the reaction Ru(PhEt)(chd)* → Ru(cyclo[CH2CHCHCHCHCH])(PhEt)* + H* on Ru(0001) precovered with 1.3 PhEt per nm², 1.59 nm² cell, PhEt: ethylbenzene, chd: 1,3-cyclohexadiene by RPBE//rev-vdW-DF2 (remark: the reactant is unbound in this method, so this means little) -> activation energy (E_a) relative to the adsorbed reactant state 0.55 eV
*MoO2(HCl)N → *MoO2N + *HCl on β-Mo2N(001) (Mo/N-terminated) by r²SCAN+rVV10//rev-vdW-DF2 (remark: the same calculation in rev-vdW-DF2 missed its lab check; only an estimate, as no saddle converged; further bonds break past the saddle) -> activation energy (E_a) relative to the adsorbed reactant state 0.05 eV
bond scission of adsorbed C2H4 that gives CH2CH* and H* on rhodium (211) by optB88-vdW//rev-vdW-DF2 (remark: the same calculation in rev-vdW-DF2 missed its lab check) -> activation energy (E_a) relative to the adsorbed reactant state 0.47 eV, apparent activation energy relative to the gas-phase reactant -1.09 eV
reaction Ti(Cp)* → Ti(cyclo[CCHCHCHCH])* + H* on N/Ti-terminated TiN(100) by RPBE//rev-vdW-DF2 -> activation energy (E_a) relative to the adsorbed reactant state 1.83 eV
the reaction MoCp(CO)* → Mo(Cp)* + CO* on Mo(110) by r²SCAN+rVV10//rev-vdW-DF2 (remark: the same calculation in rev-vdW-DF2 missed its lab check; close to its periodic image, so may depend on the cell's size) -> activation energy (E_a) relative to the adsorbed reactant state 1.15 eV
Al(C2H5)Cl(ads) → Al(C2H5)(ads) + Cl(ads) on Al-terminated γ-TiAl(110) by optB88-vdW//rev-vdW-DF2 (remark: the same calculation in rev-vdW-DF2 missed its lab check) -> activation energy (E_a) relative to the adsorbed reactant state 0.16 eV
HCHO* → HCO* + H* step on ruthenium/silicon-terminated CsCl-type RuSi(110) by optB88-vdW//rev-vdW-DF2 (remark: the same calculation in rev-vdW-DF2 missed its lab check) -> activation energy (E_a) relative to the adsorbed reactant state 0.70 eV, apparent activation energy relative to the gas-phase reactant -0.35 eV
formation of cyclo[C(CH2CH3)CH2CH2CH2CH2]* and H* from cyclo[CH(CH2CH3)CH2CH2CH2CH2]* on the Si termination of IrSi(011) (lattice constants b < a < c) by RPBE//rev-vdW-DF2 (remark: the reactant is unbound in this method, so this means little) -> activation energy (E_a) relative to the adsorbed reactant state 1.55 eV
CHOH* dissociation to CH* + OH* on Si-terminated WSi2(112) (tetragonal phase) by r²SCAN+rVV10//rev-vdW-DF2 (remark: the same calculation in rev-vdW-DF2 missed its lab check; the surface itself rearranges) -> activation energy (E_a) relative to the adsorbed reactant state 0.54 eV
the reaction CHC* → CH* + C* on Ir(111) by rev-vdW-DF2 (remark: this method missed its lab check) -> activation energy (E_a) relative to the adsorbed reactant state 0.72 eV
the reaction MoO(OH)* → MoO* + OH* on Si-terminated Mo5Si3(110) by r²SCAN+rVV10//rev-vdW-DF2 (remark: the same calculation in rev-vdW-DF2 missed its lab check; only an estimate, as no saddle converged) -> activation energy (E_a) relative to the adsorbed reactant state 0.51 eV
*CH2OH → *CHOH + *H on the Si/Ti-terminated Ti5Si3(0001) facet by RPBE//rev-vdW-DF2 (remark: its magnetic state may differ from rev-vdW-DF2's; the program warned about an electronic state; the barrier may be too low, as DFT didn't follow the whole path) -> activation energy (E_a) relative to the adsorbed reactant state 1.14 eV